Relaxed structures from a DFT study of SiH2I adsorbed on Ni-terminated δ-Ni2Si(100) (axes b < a < c) precovered with 22.9 Ni per nm²

They can include metastable forms and reference structures, such as a clean host or a free molecule. Learned potentials proposed many of the starting structures, and made any amorphous part.

A slab (H2INi72Si25, net moment 8.8 μB), relaxed in rev-vdW-DF2 with the first 32 atoms held:
100
Lattice="10.2355 0 0 -0.551 10.2207 0 0 0 25" pbc="T T F"
Ni 0.311 1.679 6
Ni 7.85 4.234 6
Ni 5.154 6.789 6
Ni 2.457 9.344 6
Ni 4.737 0.949 6.646
Ni 2.041 3.504 6.646
Ni 9.58 6.059 6.646
Ni 6.883 8.614 6.646
Si 9.008 0.055 6.872
Si 6.311 2.61 6.872
Si 3.615 5.165 6.872
Si 0.918 7.72 6.872
Si 2.542 1.332 7.232
Si -0.155 3.887 7.232
Si 7.384 6.443 7.232
Si 4.687 8.998 7.232
Ni 8.507 2.226 7.459
Ni 5.81 4.782 7.459
Ni 3.114 7.337 7.459
Ni 0.417 9.892 7.459
Ni 6.777 0.401 8.104
Ni 4.081 2.956 8.104
Ni 1.384 5.511 8.104
Ni 8.923 8.067 8.104
Ni 0.762 2.154 8.508
Ni 8.3 4.709 8.508
Ni 5.604 7.264 8.508
Ni 2.907 9.819 8.508
Ni 9.268 0.329 9.154
Ni 6.571 2.884 9.154
Ni 3.874 5.439 9.154
Ni 1.178 7.994 9.154
Si 4.975 1.207 9.361
Si 2.289 3.758 9.366
Si 9.82 6.318 9.362
Si 7.128 8.865 9.359
Si 8.768 2.503 9.721
Si 3.371 7.609 9.737
Si 0.674 10.167 9.745
Si 6.07 5.05 9.753
Ni 2.78 1.586 10.046
Ni 0.098 4.153 10.015
Ni 7.625 6.693 10.04
Ni 4.937 9.261 10.017
Ni 7.228 0.879 10.543
Ni 4.521 3.421 10.544
Ni 9.361 8.528 10.54
Ni 1.831 5.982 10.55
Ni 0.303 1.727 10.983
Ni 7.901 4.229 10.986
Ni 5.165 6.826 10.979
Ni 2.495 9.36 10.983
Ni 4.721 0.938 11.641
Ni 2.034 3.48 11.648
Ni 9.56 6.056 11.643
Ni 6.879 8.592 11.637
Si 8.999 0.061 11.852
Si 6.321 2.604 11.861
Si 3.616 5.165 11.88
Si 0.918 7.723 11.869
Ni 5.858 4.821 12.3
Ni 0.452 9.943 12.288
Si -0.119 3.932 12.409
Ni 3.133 7.359 12.359
Si 4.731 9.033 12.417
Si 2.609 1.396 12.505
Ni 8.527 2.245 12.456
Si 7.448 6.509 12.486
Ni 6.851 0.48 12.959
Ni 4.198 3.075 12.958
Ni 1.469 5.594 12.958
Ni 9.045 8.198 12.982
Ni 0.587 1.973 13.492
Ni 8.114 4.506 13.509
Ni 5.406 7.052 13.495
Ni 2.713 9.619 13.503
Ni 9.159 0.258 14.076
Ni 6.496 2.769 14.102
Ni 3.786 5.353 14.138
Ni 1.092 7.889 14.11
Ni 9.715 6.214 14.248
Ni 7.019 8.748 14.228
Ni 4.863 1.112 14.261
Ni 2.213 3.652 14.289
Ni 0.014 4.057 14.709
Ni 4.831 9.162 14.721
Ni 0.59 10.087 14.746
Ni 2.694 1.491 14.824
Ni 5.983 4.94 14.77
Ni 7.526 6.591 14.785
Ni 3.281 7.519 14.82
Ni 8.678 2.429 14.936
Ni 7.022 0.665 15.311
Ni 4.38 3.246 15.288
Ni 1.65 5.805 15.278
Ni 9.163 8.321 15.353
Si -0.362 9.938 16.679
H 9.021 8.527 16.948
I 8.432 1.436 17.308
H 0.332 10.073 18

A slab (H2INi72Si25, net moment 8.1 μB), relaxed in rev-vdW-DF2 with the first 32 atoms held:
100
Lattice="10.2355 0 0 -0.551 10.2207 0 0 0 25" pbc="T T F"
Ni 0.311 1.679 6
Ni 7.85 4.234 6
Ni 5.154 6.789 6
Ni 2.457 9.344 6
Ni 4.737 0.949 6.646
Ni 2.041 3.504 6.646
Ni 9.58 6.059 6.646
Ni 6.883 8.614 6.646
Si 9.008 0.055 6.872
Si 6.311 2.61 6.872
Si 3.615 5.165 6.872
Si 0.918 7.72 6.872
Si 2.542 1.332 7.232
Si -0.155 3.887 7.232
Si 7.384 6.443 7.232
Si 4.687 8.998 7.232
Ni 8.507 2.226 7.459
Ni 5.81 4.782 7.459
Ni 3.114 7.337 7.459
Ni 0.417 9.892 7.459
Ni 6.777 0.401 8.104
Ni 4.081 2.956 8.104
Ni 1.384 5.511 8.104
Ni 8.923 8.067 8.104
Ni 0.762 2.154 8.508
Ni 8.3 4.709 8.508
Ni 5.604 7.264 8.508
Ni 2.907 9.819 8.508
Ni 9.268 0.329 9.154
Ni 6.571 2.884 9.154
Ni 3.874 5.439 9.154
Ni 1.178 7.994 9.154
Si 2.28 3.751 9.311
Si 4.979 1.208 9.373
Si 9.82 6.318 9.374
Si 7.132 8.873 9.376
Si 8.761 2.497 9.746
Si 3.38 7.613 9.719
Si 6.067 5.062 9.75
Si 0.677 10.159 9.759
Ni 2.782 1.576 10.039
Ni 0.088 4.149 10.019
Ni 7.627 6.703 10.043
Ni 4.942 9.267 10.023
Ni 4.529 3.421 10.521
Ni 1.834 5.994 10.534
Ni 7.232 0.862 10.562
Ni 9.358 8.541 10.553
Ni 0.327 1.715 10.974
Ni 7.874 4.265 10.976
Ni 5.153 6.838 10.986
Ni 2.515 9.33 10.981
Ni 2.039 3.492 11.559
Ni 4.696 0.944 11.654
Ni 9.564 6.027 11.654
Ni 6.879 8.601 11.663
Si 3.609 5.169 11.841
Si 9.015 0.058 11.938
Si 6.306 2.612 11.869
Si 0.923 7.711 11.861
Ni 8.524 2.262 12.32
Ni 5.853 4.841 12.322
Ni 0.482 9.937 12.279
Ni 3.14 7.361 12.447
Si 4.722 9.046 12.418
Si -0.076 3.919 12.482
Si 7.453 6.506 12.482
Si 2.602 1.447 12.561
Ni 4.224 3.102 12.944
Ni 6.847 0.5 12.984
Ni 1.471 5.609 12.95
Ni 9.052 8.172 12.978
Ni 0.502 1.877 13.496
Ni 8.115 4.484 13.504
Ni 5.416 7.068 13.511
Ni 2.696 9.634 13.503
Ni 2.133 3.583 14.012
Ni 6.447 2.793 14.126
Ni 3.762 5.349 14.065
Ni 1.114 7.845 14.094
Ni 9.146 0.206 14.205
Ni 4.81 1.132 14.261
Ni 9.73 6.165 14.271
Ni 7.03 8.745 14.306
Ni 4.83 9.185 14.707
Ni 8.629 2.385 14.795
Ni -0.013 3.99 14.826
Ni 5.95 4.956 14.783
Ni 7.54 6.573 14.781
Ni 0.575 10.014 14.756
Ni 2.623 1.484 14.928
Ni 3.296 7.516 14.925
Ni 6.99 0.701 15.299
Ni 9.224 8.301 15.299
Ni 4.331 3.258 15.373
Ni 1.68 5.661 15.394
Si 2.265 3.587 16.225
H 3.884 3.732 16.804
I 2.484 7.137 17.244
H 1.662 3.206 17.543
